Calculated properties

crystal  case  method  remark  thermodynamic threshold energy at 0 K [eV]
gas-phase dissociative ionization e⁻ + MoMe(CO) → MoMe + CO⁺ + 2 e⁻  -  B2GP-PLYP-D3(BJ)//ωB97X-D3(BJ)  not checked against measurements  15.01
gas-phase dissociative electron attachment e⁻ + ZrCl(OMe)2 → Zr(OMe)2⁻ + Cl  -  r2SCAN-D4//ωB97X-D3(BJ)  not checked against measurements  4.99
reaction Te(NCO)2(g) + e⁻ → Te(NCO)(g) + NCO⁺(g) + 2e⁻  -  CCSD(T)//ωB97X-D3(BJ)  not checked against measurements  14.21
electron-impact ion-pair formation from gas-phase SiF(NH3) producing SiF⁻ and NH3⁺  -  r2SCAN-D4//ωB97X-D3(BJ)  not checked against measurements  9.80
gas-phase ion-pair formation e⁻ + ZnH(OiPr) → Zn(OiPr)⁺ + H⁻ + e⁻  -  CCSD(T)//ωB97X-D3(BJ)  not checked against measurements  10.74
gas-phase dissociative electron attachment e⁻ + BCl(OtBu) → BCl + OtBu⁻  -  CCSD(T)//ωB97X-D3(BJ)  not checked against measurements  2.24
gas-phase dissociative ionization e⁻ + InH2(NMe2) → InH(NMe2) + H⁺ + 2 e⁻  -  B2GP-PLYP-D3(BJ)//ωB97X-D3(BJ)  not checked against measurements  16.55
the gas-phase dissociative electron attachment e⁻ + GeS → Ge + S⁻  -  PBE0-D3(BJ)//ωB97X-D3(BJ)  not checked against measurements; an atom's spin-orbit lowering may be too small  3.49
gas-phase dissociative electron attachment e⁻ + EtPO3H2 → CH3CH2PO2OH⁻ + H  parent molecule: ethylphosphonic acid  r2SCAN-D4//ωB97X-D3(BJ)  not checked against measurements  0.81
the gas-phase dissociative electron attachment e⁻ + Rh(hfac)(C2H4) → Rh(C2H4) + hfac⁻  hfac: hexafluoroacetylacetonato  B2GP-PLYP-D3(BJ)//ωB97X-D3(BJ)  not checked against measurements  -0.25
gas-phase dissociative ionization e⁻ + SiF(NHMe) → SiF + NHMe⁺ (rearranged) + 2 e⁻  -  r2SCAN-D4//ωB97X-D3(BJ)  not checked against measurements  10.40
gas-phase dissociative ionization e⁻ + AlMe2(SiH3) → AlMe(SiH3)⁺ + CH3 + 2 e⁻  -  B2GP-PLYP-D3(BJ)//ωB97X-D3(BJ)  not checked against measurements  9.50
the gas-phase dissociative electron attachment e⁻ + GeMeCl2 → GeCl2 + CH3⁻  -  r2SCAN-D4//ωB97X-D3(BJ)  not checked against measurements  1.37
gas-phase dissociative ionization e⁻ + RuCpEt → RuCp⁺ + C2H5 + 2 e⁻  -  ωB97M-V//ωB97X-D3(BJ)  not checked against measurements  8.78
the gas-phase dissociative ionization e⁻ + OsOF2 → OsF2⁺ + O + 2 e⁻  -  ωB97M-V//ωB97X-D3(BJ)  not checked against measurements  15.46
the gas-phase dissociative ionization e⁻ + Hdmae → NMe2⁺ + CH2CH2OH + 2 e⁻  parent molecule: 2-dimethylaminoethanol  ωB97M-V//ωB97X-D3(BJ)  a ground state's spin is unsure; the ion is taken intact, though it has a lower isomer  12.21
gas-phase dissociative ionization e⁻ + InMe2(OtBu) → InMe(OtBu) + CH3⁺ + 2 e⁻  -  r2SCAN-D4//ωB97X-D3(BJ)  not checked against measurements  12.46
gas-phase dissociative electron attachment e⁻ + n-C3F7OCF=CF2 → n-C3F7 + CF2CFO⁻  parent molecule: perfluoro(propyl vinyl ether)  PBE0-D3(BJ)//ωB97X-D3(BJ)  not checked against measurements  0.00
reaction Mo(CO)6(g) + e⁻ → Mo(CO)5(g) + CO⁺(g) + 2e⁻  -  ωB97M-V//ωB97X-D3(BJ)  not checked against measurements  15.78
H⁻ production by DEA to gas-phase Si(O)HBr with SiOBr as the neutral fragment  -  CCSD(T)//ωB97X-D3(BJ)  not checked against measurements  2.77
gas-phase dissociative ionization e⁻ + Hhfac → CF3C(OH)CHCO⁺ + CF3 + 2 e⁻  parent molecule: hexafluoroacetylacetone (enol)  ωB97M-V//ωB97X-D3(BJ)  -  10.62
gas-phase reaction e + CF3SO3H → CF3SO3⁺ + H + 2e with rearrangement of the fragment ion  parent molecule: trifluoromethanesulfonic acid  B2GP-PLYP-D3(BJ)//ωB97X-D3(BJ)  not checked against measurements  13.04
gas-phase dissociative electron attachment e⁻ + AlMe2(PH3) → AlMe(PH3)⁻ + CH3  -  B2GP-PLYP-D3(BJ)//ωB97X-D3(BJ)  not checked against measurements  2.12
gas-phase negative ion formation via e⁻ + TiF3 → TiF2⁻ + F  -  CCSD(T)//ωB97X-D3(BJ)  not checked against measurements  5.37